First-principles data

According to ωB97M-V//ωB97X-D3(BJ), the gas-phase ion-pair formation e⁻ + AuMe(PH3) → Au(PH3)⁺ + CH3⁻ + e⁻ (remark: not checked against measurements) has a thermodynamic threshold (T = 0 K) of 9.60 eV.
According to r²SCAN, an O atom (bonded to 2 Ga and 2 Zn; 3.77 Å from the defect) at interstitial H (charge +1; as a hydroxyl; nearest metals Ga at 2.5 Å, Ga at 2.5 Å, In at 2.6 Å, Ga at 2.9 Å and Ga at 3.3 Å) in amorphous indium gallium zinc oxide with an atomic ratio of In:Ga:Zn = 1:2:1 (remark: such values missed their lab check; a learned potential made the glass) has a ¹⁷O quadrupole coupling C_Q (eQV_zz/h) of -2.68 MHz and an EFG asymmetry parameter η of 0.64.
According to r2SCAN with half a core hole, an O atom (of a hydroxyl; neighbours Zn at 1.94 Å (which has 4 O), In at 2.15 Å (5 O), In at 2.30 Å (5 O); H at 1.016 Å; 1.02 Å from the defect) at interstitial H (charge +1; as a hydroxyl; nearest metals In at 2.5 Å, Ga at 2.5 Å, Zn at 2.5 Å, In at 2.5 Å and In at 3.0 Å) in glassy InGaZnO4 (spectrum broadened by 1 eV, photon energies calibrated using the experimental ZnO peak) (remark: such values missed their lab check; a learned potential made the glass) has an onset energy of the oxygen K-edge NEXAFS spectrum at the 0.25 Mb level of 533.42 eV, an E_centroid (O K-edge XAS, 528–548 eV) of 540.30 eV, a photon energy of the 1st of 3 absorption maxima at the oxygen K edge of 537.0 eV, an O K-edge XAS peak position (peak 2 of 3) of 540.2 eV and an O K-edge XANES peak position (peak 3 of 3) of 542.5 eV.
At the LDA level, a bilayer of PtSSe (S-Pt-Se from the bottom) on H-MoTe2 sliding from AbA BaC to AbA CbA stacking (stacking listed bottom to top, anions in uppercase, layers strained to a common in-plane lattice constant) (remark: not checked against measurements; the LDA lacks long-range dispersion) shows an interlayer binding energy (in AbA CbA stacking) of 15.16 meV/Å².
At the scalar-relativistic r2SCAN level, a single gas-phase pair of neutral Cr and Co atoms (lowest-energy electronic solution found, classical scattering integral over the repulsive part of the pair potential, Cr impact on Co at rest, energy as E_lab) (remark: not checked against measurements) shows a cross-section for nuclear stopping at an energy of 188 eV of 272 eV Å², a cross-section for nuclear stopping at an energy of 565 eV of 515 eV Å², a cross-section for nuclear stopping at an energy of 1882 eV of 945 eV Å² and a cross-section for nuclear stopping at an energy of 5647 eV of 1490 eV Å².
According to rev-vdW-DF2//r2SCAN+rVV10, the reaction Ru(C5H5)* + H2 → RuH(C5H5)* + H* (with that H on an atom that held the fragment) on amorphous HfO2 with 6.7 OH per nm², carrying the product of O-H* + RuCp2 → O-Ru(C5H5)* + CpH (1.19 nm² of surface per supercell) (remark: not checked against measurements; one patch of a glass that a learned potential made) has an energy of the transition state with respect to the separated reactants of 0.58 eV and an E(adsorbed products) − E(separated reactants) of 0.56 eV.
At the r2SCAN+rVV10 level, initially bare β-Si3N4(10-10), after adsorbing 6.0 Cl per nm² (1.32 nm² cell) (remark: a rebuilt layer, which a real surface needn't reach) shows a shift of the vacuum level from the unmodified surface, relative to the potential deep in the slab of 0.09 eV.
At the r²SCAN level, an In atom (bonded to 5 O; 3.76 Å from the defect) at an O vacancy holding one H (charge -1; as H on metal; the missing O was bonded to 2 In and 2 Zn; nearest metals Zn at 2.0 Å, Zn at 2.1 Å, In at 2.1 Å, In at 2.3 Å and In at 3.7 Å) in amorphous indium gallium zinc oxide with an atomic ratio of In:Ga:Zn = 5:1:6 (remark: not checked against measurements; a learned potential made the glass; metals trap two of the electrons, and in HSE06 such forms are almost never as stable as charge +1; includes a lasting rearrangement of the glass; without the cell's charged background, about 0.2 eV higher per unit of positive charge; with the core hole its sign may differ) shows an initial-state ΔBE(In 1s) vs. the In mean in the defect-free film of 0.12 eV and an In 1s binding energy shift without final-state effects, relative to the same atom in the absence of the defect of 0.08 eV.
According to r2SCAN-D4/SMD//B3LYP-D4, the aqueous Si(OSiH3)F2-OSiH3 + HF reaction (Si–O cleavage, SiO2 cluster model) (2 additional explicit water molecules, 1 M etchant, associative mechanism) (remark: this method missed its lab check; in ωB97M-V/SMD it lies below a neighboring minimum, so is no barrier from that side) has a Gibbs free energy of the second transition state (H transfer) relative to the separated reactants at 25 °C of 24.4 kJ/mol and a relative Gibbs energy of TS3 (Si-O scission, 25 °C, separated reactants = 0) of 36.5 kJ/mol.
According to transition-state theory on rev-vdW-DF2//r2SCAN+rVV10, the reaction Ru(tmm)(CO)3 → Ru(tmm)(CO)2* + CO* (Ru(tmm)(CO)3 = tricarbonyl(trimethylenemethane)ruthenium) at a full inhibitor layer of acetylacetone (enol) (bound by Hacac → C5H7O2* + ½ H2; 3.3 per nm²), less one molecule per cell, on bare Mo(110) (1.54 nm² cell, gas at 10 Pa) (remark: not checked against measurements; from a constrained structure, not a true saddle; the top may be a constrained point on the way into the layer; with estimated vibrations) has an Arrhenius activation energy of the surface reaction starting from the adsorbed state at 250 °C of 0.84 eV, a log10 k_fwd (k_fwd in s⁻¹, adsorbed reactant) at 250 °C of 5.3, a log10 of the reverse rate constant in s⁻¹ at 250 °C of 0.6 and a log10 of the one-way (forward) rate per site in s⁻¹ at 250 °C, with no reverse reaction of -4.3.
According to harmonic transition-state theory on rev-vdW-DF2, *COOH → *CO + *OH on the Si-terminated (112) facet of tetragonal-phase MoSi2 (remark: this method missed its lab check on barriers) has a log10(k1/s⁻¹), forward step, T = 200 °C of 6.8, a log10(k1/s⁻¹), forward step, T = 300 °C of 8.1, a log10(k1/s⁻¹), forward step, T = 400 °C of 9.0 and a common logarithm of the rate constant of the back reaction in s⁻¹ per site, at 300 °C and unit coverages of -0.6.
At the transition-state theory on rev-vdW-DF2//r2SCAN+rVV10 level, bis(ethylcyclopentadienyl)ruthenium adsorbed on a full inhibitor layer of iodoethane (bound by EtI → C2H4* + I* + ½ H2; 2.5 per nm²) on bare Ru(0001) (1.57 nm² cell, gas at 10 Pa) (remark: not checked against measurements; with estimated vibrations) shows a log10 of the fractional coverage of physisorbed or chemisorbed intact molecules in equilibrium with the gas at 250 °C, not counting reactions of -7.5.
According to r2SCAN+rVV10, wurtzite AlN with Mg on 4.17% of the cation sites and Hf on 4.17% of the cation sites (stress-free, one quasi-random Al44Mg2Hf2N48 cell, single domain) has a piezoelectric tensor component e33 at fixed internal coordinates of -0.44 C/m2, an e33 − e33^(0), with e33^(0) the clamped-ion term of 2.14 C/m2 and a clamped-ion component C33 of the elastic tensor of 452 GPa.
According to RPBE//r2SCAN+rVV10, the etch step (*Si)2(*SiH)GeF + HF(g) → (*Si)(*SiH)GeF2 + *SiH (HF breaking the Ge-Si back bond) on Si0.5Ge0.5(100)-(2×1), with one H on each dimer atom (initial bond lengths at one Ge site: Ge–F 1.76 Å, Ge–Si 2.40, 2.41, 2.45 Å, cell area 1.22 nm²) (remark: not checked against measurements; one random arrangement of the alloy) has an adsorption energy E_ads prior to reaction, with negative values for exothermic adsorption of -0.19 eV and a reaction energy relative to the separated reactants of 0.29 eV.
According to B2GP-PLYP-D3(BJ)//ωB97X-D3(BJ), the vapor-phase elimination of atomic O from TaO(NH2)2 to give Ta(NH2)2 (remark: not checked against measurements) has a bond dissociation energy at 0 K of 8.37 eV.
According to HSE06, defect complex V_O + 2 F near the heterointerface of an amorphous HfO2 film on amorphous InGaZn4O7 (a-InGaZn4O7 side of interface 1, d = 1.8 Å) (remark: one site in one model; not checked against measurements) has a binding energy against dissociation into 2 free F atoms (positive = bound), with charge 0 conserved of 8.95 eV.